Computed values

Compound; Space group; System; Theory; Seebeck coefficient α for a doping density of 1e+18/cm³ at 600 K [μV/K]; Seebeck coefficient α for a doping density of 1e+19/cm³ at 600 K [μV/K]; Seebeck coefficient α for a doping density of 1e+20/cm³ at 600 K [μV/K]; Seebeck coefficient α for a doping density of 1e+21/cm³ at 600 K [μV/K]
Au3AsS3; R3c; holes; HSE06 with spin–orbit coupling; 652; 454; 266; 124
rock-salt CdS; Fm-3m; holes; HSE06 with spin–orbit coupling; 800; 602; 404; 205